Simulation summary

formula; system; method; remark; lower bound on log10 of the TiN(100):SiO2 uptake-rate ratio at 150 °C; lower bound on log10 of the TiN(100):SiO2 uptake-rate ratio at 250 °C; lower bound on log10 of the TiN(100):SiO2 uptake-rate ratio at 350 °C; log10(r_TiN(100)/r_SiO2) upper bound (150 °C); log10(r_TiN(100)/r_SiO2) upper bound (250 °C); log10(r_TiN(100)/r_SiO2) upper bound (350 °C)
clean TiN(100) vs. a-SiO2 with 4.1 OH/nm²; "initial uptake of dicarbonyl(methylcyclopentadienyl)(nitrosyl)molybdenum after the inhibitor acetylacetone (enol) (100 Pa; a full layer wherever it stays), partial pressure of the precursor: 10 Pa"; transition-state theory on r2SCAN+rVV10 (no better than guessing on published processes); "this method missed its lab check on sticking probabilities; first steps on ideal surfaces, not a film's selectivity; one patch of a glass that a learned potential made; the limits are for a further step that takes 1 s or no time; the slab has a lower form; this approach missed its lab check on selectivity; uptake on TiN(100) may be too low"; -32.9; -27.1; -23.1; -9.3; -8.0; -7.1